Calculated properties

rev-vdW-DF2 gives an ordered monolayer of the phosphonic acid C6H7O3P (R-PO(OH)2 → RPO3H* + H*, R = phenyl, H* on a surface anion) on bare monoclinic ZrO2(001) (3.73 molecules per nm², 1 per cell) (remark: this kind of calculation missed its lab check; includes a rearrangement of the surface) a monolayer thickness (from the uncoated surface's top atom to the molecules', not counting H) of 5.1 Å.
rev-vdW-DF2 predicts that an ordered monolayer of the sulfonic acid C4H10O3S (R-SO3H → RSO3* + H*, R = butyl, H* on a surface anion) on pristine (101) face of TiO2 in the anatase structure (2.58 molecules per nm², 1 per cell) (remark: this kind of calculation missed its lab check) has a monolayer thickness (from the uncoated surface's top atom to the molecules', not counting H) of 4.2 Å.
rev-vdW-DF2 predicts that an ordered monolayer of the amine C18H39N (R-NH2 → RNH2*, R = octadecyl) on bare Ni(111) (4.81 molecules per nm², 1 per cell) (remark: this kind of calculation missed its lab check) has a monolayer thickness (from the uncoated surface's top atom to the molecules', not counting H) of 21.2 Å.
rev-vdW-DF2 predicts that an ordered monolayer of the phosphonic acid C8H19O3P (R-PO(OH)2 → RPO3* + H2, R = octyl) on pristine Ta(110) (3.72 molecules per nm², 2 per cell) (remark: this kind of calculation missed its lab check) has a monolayer thickness (from the uncoated surface's top atom to the molecules', not counting H) of 9.5 Å.
rev-vdW-DF2 gives an ordered monolayer of the amine C4H11N (R-NH2 → RNH2*, R = butyl) on clean (110) facet of RuAl (3.19 molecules per nm², 2 per cell) (remark: this kind of calculation missed its lab check; r2SCAN+rVV10's magnetism here may be an artefact) a monolayer thickness (from the uncoated surface's top atom to the molecules', not counting H) of 5.1 Å.
rev-vdW-DF2 gives an ordered monolayer of the amine C10H6F17N (R-NH2 → RNH2*, R = 1H,1H,2H,2H-perfluorodecyl) on bare tetragonal SrTiO3(001), SrO-ended (3.3 molecules per nm², 1 per cell) (remark: this kind of calculation missed its lab check) a monolayer thickness (from the uncoated surface's top atom to the molecules', not counting H) of 13.1 Å.